Simulation summary

[transition-state theory on HSE06-D3(BJ)//r2SCAN+rVV10] a-Si3N4 with 4.3 NH2/nm² and 4.3 NH/nm², bis(diethylamino)silane adsorbed, 10 Pa gas pressure, 2.33 nm² cell (remark: not checked against measurements; one patch of a glass that a learned potential made; the slab has a lower form): log10 of the equilibrium fractional coverage by the intact molecule, ignoring reactions (250 °C) = -6.0